When a (11-20) slab of GePbSn2 (space group P3m1) (9.0 Å film) is calculated with GGA-PBE (remark: doubtful: it includes the strain energy of another functional's geometry), the γ_surf is 0.27 J/m^2.
When SnSiO4 (space group Pc) is calculated with RPBE (remark: doubtful: it includes the strain energy of another functional's geometry), the formation energy from the elements is -1.85 eV/atom.